Computed values

[r2SCAN+rVV10] CaLa2S4 (Pnma): ΔHf = -2.42 eV per atom